Computed values

| compound | case | method | remark | result |
|---|---|---|---|---|
| regular C-C bond site near the 4H-SiC/SiO2 interface (polar (0001)/(000-1) faces, model 4) | 1.1 Å into the 4H-SiC from interface 1, the Si face, (0001), of 4H-SiC against SiO2, total charge 0, reaction: C-C + H2S → C-SH + H-C | r²SCAN+rVV10 | one path at one site in one model; an end point may not be fully relaxed; more than one step, with one saddle converged; the path dips below its end; not checked against measurements | E_TS − E_FS 1.54 eV |
| fully dehydroxylated α-quartz SiO2(0001) surface terminated by siloxane bridges | reaction BCl3 → BCl2* + Cl* (dissociative adsorption), slab area 1.44 nm² per cell | HSE06-D3(BJ)//r²SCAN+rVV10 | r2SCAN+rVV10 missed its lab check on barriers; another bond may react more easily; may be largely strain | E_a (reverse) 0.45 eV |
| HfO2(-111) (monoclinic, fluorinated surface, 18.3 F/nm²) | ligand transfer F* + B(OCH3)3 → OCH3* + BF(OCH3)2, which hands OCH3 to a top Hf atom (originally bonded to 5 F and 3 O), 1.31 nm^2 surface supercell | HSE06-D3(BJ)//r²SCAN+rVV10 | r2SCAN+rVV10 missed its lab check on barriers; a higher saddle may lie on the way; other bonds change too; the barrier may be largely the molecule's release from another site; the starting site has a lower form; the surface is metastable, as it has a lower form | energy barrier of the back reaction from the adsorbed products 0.48 eV |
| bare TiO2(101) in the anatase structure | reaction Zr(NMe2)4 → Zr(NMe2)3* + NMe2* (dissociative adsorption), slab area 1.16 nm² per cell | r²SCAN+rVV10 | this method missed its lab check on barriers; a higher saddle may lie on the way; crowded by its periodic images; the saddle covers only a later part of the step; the saddle covers only part of the step | E_a (reverse) 0.03 eV |
| a Si dangling bond (backed by three O) near the interface of SiO2 on Si0.75Ge0.25(110) strained to Si | 4.3 Å into the amorphous SiO2 from interface 2, total charge 0, reaction: Si• + H2S → Si-SH + H | LC-ωPBE | one path at one site in one model; the bonds that change differ from those named; only one step of a longer route, starting from an intermediate; not checked against measurements | E_TS − E_FS 0.67 eV |
| Si2N• center near the Si4O5N2/Si(001) interface | 3.7 Å into the amorphous Si4O5N2 from interface 2, total charge +1, reaction: N-H → bare N + H on a nearby anion | HISS | one path at one site in one model; the products have a lower arrangement; a carrier stays in the bands, so the reacting atoms have another charge; not checked against measurements | E_TS − E_FS 0.42 eV; reaction energy, ΔE 2.74 eV |
| SiO2/Si0.5Ge0.5(001) interface with the Si0.5Ge0.5 strained to Si | Si dangling bond (backed by two Si and one Ge, a centre of the Pb family) near the interface, 0.9 Å into the Si0.5Ge0.5 from interface 1, total charge 0, reaction: Si• + H2O → Si-OH + H | RPBE | one path at one site in one model; the bonds that change differ from those named; the released atom ends up bonded, not free; may include a change elsewhere in the stack; not checked against measurements | E_TS − E_FS 1.04 eV |
| silicon dangling bond back-bonded to three silicon atoms near the interface of Al2O3 with Si(001) | 0.5 Å into the Si from interface 2, the lower (001) face of Si against Al2O3, total charge 0, reaction: Si• + NH3 → Si-NH2 + H | RPBE | one path at one site in one model; the bonds that change differ from those named; the end is hardly a minimum; the products have a lower arrangement; no saddle lies above both ends; not checked against measurements | E_TS − E_FS 0.00 eV |